Computed values

formula & symmetry & case & method & remark & result & lab value \\
\hline
BiGaS3 & P21/c & - & r²SCAN+rVV10 & - & volume 25 Å³/atom & - \\
lanthanum gallium hafnium oxide (La$_7$Ga$_{16}$HfO$_{36}$) & P1 & - & hybrid DFT (HSE06) & - & calculated band gap 1.1 eV & - \\
wurtzite-derived Zn$_3$WN$_4$ & - & - & DFT (r2SCAN) & - & volume 12 Å³/atom & - \\
lanthanum indium sulfide (LaInS$_3$) & Pnma & - & DFT (r2SCAN) & - & density 5.23 g/cm³; energy above competing phases 20 meV/atom; cohesive energy 4.67 eV/atom & LaInS3 (orthorhombic, Pbam): density 4.65 g/cm³ (directly measured density) \\
lanthanum palladium gallium silicide (LaPd$_2$GaSi) & P4/nmm & - & DFT (r2SCAN) & - & density 7.89 g/cm³; energy above competing phases -12 meV/atom; cohesive energy 4.85 eV/atom; states at Fermi level 0.66 per eV per atom & - \\
Mg$_4$CdTl$_3$ intermetallic & P4/mmm & - & DFT (r2SCAN) & - & shear modulus 7 GPa; Young's modulus 20 GPa & - \\
niobium molybdenum oxide (Nb$_2$MoO$_8$) & P1 & - & r²SCAN+rVV10 & - & formation energy -2.6 eV/atom & - \\
barium tin oxide (Ba$_2$Sn$_3$O$_8$) & C2/m & (100) facet, atoms: as cut & DFT (r2SCAN) & - & semilocal ionisation energy 2.18 eV; semilocal electron affinity -0.67 eV & - \\
iron gallium silicide (Fe$_5$Ga$_2$Si) & P4/mmm & (100) facet & DFT (r2SCAN) & - & surface energy 1.4 J/m2 & - \\
Mg5TeSe4 & I-4m2 & - & G0W0 with spin-orbit coupling & - & calculated band gap 3.7 eV & - \\
Fe$_7$Ni$_2$ intermetallic & P$\bar{3}$m1 & (11$\bar{2}$0) facet & DFT (r2SCAN) & - & work function 4.8 eV & - \\
palladium antimonide (Pd$_2$Sb) & Cmc2$_1$ & - & DFT (LDA) & - & mean energy of a set of vacancies 0.91 eV & - \\
CrB-type NbB(111) surface & Cmcm & - & DFT (r2SCAN) & - & work function 4.2 eV & NbB (Cmcm): work function 3.61 eV (298 K) \\
MnTaO4 & P2/c & - & hybrid DFT (HSE06) & - & formation energy -2.5 eV/atom & - \\
aluminum tin oxide (Al$_2$Sn$_2$O$_7$) & C2/c & - & hybrid DFT (HSE06) & - & volume 13 Å³/atom & - \\
Ba(ClO$_3$)$_2$ & Fdd2 & - & a search for surface states (r²SCAN) & may differ on a face or cut of like energy & calculated reach of empty surface states into the gap 0.13 eV; calculated reach of filled surface states into the gap 0.11 eV; calculated part of the gap that surface states fill 0.24 eV & - \\